Computed values

Calculations on restructured clean m-ZrO2(001) after substituting 2 F for each of 2.8 O atoms per nm² (1.07 nm² cell) with r²SCAN+rVV10 yield a pre-modification mean Bader charge of surface Zr that becomes bonded to 2 added F of 2.61 e, a mean Bader charge of surface Zr bonded to 2 added F, after modification of 2.70 e, an avg. Zr-O back bond length, surface before modification, intact bonds, surface Zr with 2 added F of 2.108 angstrom and an average length of the unbroken Zr–O back bonds after surface modification, for surface Zr atoms with 2 added F attached of 2.109 angstrom. Calculations on the W_Hf–Mg_Hf complex in HfZrO4 (space group Pc) (polar orthorhombic phase, Hf and Zr in alternate (001) planes, charge -2, spin 1, about C1 symmetry, nucleus: Zr with 7 O at 2.03 to 2.26 Å, 3.4 Å from the atom with the most spin) with PBEsol on HSE06 geometries (remark: not checked against measurements) yield a ⁹¹Zr quadrupole coupling constant C_Q of -20.2 MHz. With HSE, we obtain for the point defect Li_Ge in alpha-quartz GeO2 (space group P3_121) (with the pure elements as reservoirs) (remark: not checked against measurements) a formation energy with the Fermi level at midgap of 6.50 eV, a preferred defect charge q with the electron chemical potential at mid-gap of -1 e, a defect formation energy of the +2 charge state for E_F at the valence band edge of 1.90 eV, a defect formation energy of the +1 charge state for E_F at the valence band edge of 4.12 eV, a defect formation energy of the 0 charge state for E_F at the valence band edge of 6.66 eV and a defect formation energy of the -1 charge state for E_F at the valence band edge of 9.29 eV. With r²SCAN+rVV10, we obtain for a shorted capacitor of wurtzite AlN (0001) between Ru(0001) electrodes (8 cation planes thick, hcp Ru strained to fit the film, abrupt single-domain model, with 2/3 N added for each outermost cation at its top interface, polarized toward the top interface) (remark: the same calculation in HSE06 missed its lab check) a conduction-band offset from the electrode Fermi level (P away from the interface) of 3.11 eV, an electron Schottky barrier height with polarization pointing toward the interface of 3.01 eV, a hole Schottky barrier height with polarization pointing away from the interface of 1.82 eV and a p-type Schottky barrier with polarisation pointing towards the interface of 1.92 eV. Calculations on an In atom (bonded to 6 O; 3.87 Å from the defect) at an O vacancy (charge +2; the missing O was bonded to 2 In and 1 Ga; nearest metals Ga at 2.0 Å, In at 2.3 Å, In at 2.6 Å, Ga at 2.9 Å and Ga at 3.7 Å) in non-crystalline In-Ga oxide of metal composition In:Ga = 2:1 with LAK on r²SCAN geometries (remark: such values missed their lab check, which had only other elements; a learned potential made the glass) yield an indium-115 quadrupolar coupling C_Q of -221 MHz. With harmonic transition-state theory on RPBE//rev-vdW-DF2, we obtain for the transfer of one hydrogen atom from CH3CH2OH* to the surface, leaving CH3CHOH*, on Ir(111) initially covered with 1.9 EtCp groups/nm² (1.61 nm² cell) (remark: any barrier to entering the layer is left out) a log10(reaction probability per collision from the gas) at 300 °C, site blocking by the layer ignored of -8.9. With r²SCAN ΔSCF on HSE06 geometries, we obtain for a Si atom (bonded to 2 O at 1.64 to 1.67 Å, 1 C at 1.94 Å and 1 Si at 2.50 Å; 1.4 Å from the defect's centre; 1.3 Å into the amorphous SiO2 from the interface at the C face (000-1) of 4H-SiC) at an O vacancy (charge 0; 1.7 Å into the amorphous SiO2 from the interface at the C face (000-1) of 4H-SiC) in a stack of model 3 of SiO2 on polar 4H-SiC surfaces (remark: atoms' shifts narrowly missed their lab check; one small model of the interface; the frozen core made Si's shifts 12% too large in test molecules; includes this model's interface dipole) a ΔBE(Si 2p) vs. the interior average of defect-free 4H-SiC of 1.34 eV. With r²SCAN, we obtain for the point defect Re_Ga in luzonite Ga3AlAs4 (an ordered alloy) (remark: the spin is unsure) a number of unpaired electrons (q = +2) of 2, a number of unpaired electrons (q = +1) of 1, a number of unpaired electrons (q = 0) of 0.0, a number of unpaired electrons (q = -1) of 1, a m_loc(Re), q = +2, PAW-sphere projection of 1.45 μ_B and a m_loc(Re), q = +1, PAW-sphere projection of 0.78 μ_B. With r²SCAN-D4//ωB97X-D3(BJ), we obtain for an intermediate of the gas-phase ligand exchange RhCl(PF3)2 + SiH(CH3)3 → RhH(PF3)2 + SiCl(CH3)3 (singlet, whose only reacting bonds are the old Rh-Cl and the new Rh-H) (remark: not checked against measurements) an enthalpy relative to the separated reactants at 298 K of -106.4 kJ mol⁻¹. With HSE, we obtain for the point defect Ca_Al in alpha-Al2O3 (charge 0, spin 1/2, about C1 symmetry, nucleus: Ca with 6 O at 2.08 to 2.31 Å, part of the defect, 2.15 Å from the atom with the most spin) a calcium-43 NQCC of -4.96 MHz, a quadrupolar asymmetry parameter η_Q of 0.57, a net spin within the atom's Voronoi cell of 0.015 electrons, a l = 0 projected spin population in the atom's PAW sphere of 0.003 electrons, a local p-channel spin population (PAW-sphere projection) of 0.006 electrons and an integrated d spin density inside the atomic PAW sphere of 0.007 electrons. With HSE06 on r²SCAN geometries, we obtain for an O atom (bonded to 1 Ga and 3 Zn; 2.44 Å from the defect) at interstitial H (charge +1; as a hydroxyl; nearest metals Zn at 2.3 Å, Zn at 2.6 Å, In at 2.7 Å, Ga at 2.7 Å and Zn at 2.7 Å) in amorphous InGaZnO4 (cooled at 270 K/ps) (remark: such values missed their lab check; a learned potential made the glass; the sign means little, as η is near 1) a ¹⁷O C_Q of -1.63 MHz. Calculations on an ordered monolayer of the aminosilane C14H16F17NSi (O-H* + R-SiMe2(NMe2) → O-SiMe2R* + HNMe2, R = 1H,1H,2H,2H-perfluorodecyl) on Si(111), with one OH on each top Si atom (2.23 molecules per nm², 2 per cell) with BEEF-vdW on rev-vdW-DF2 geometries (remark: not checked against measurements) yield an energy of reaction per attached molecule starting from the unfunctionalised substrate and the gas (negative if downhill) of -1.50 eV.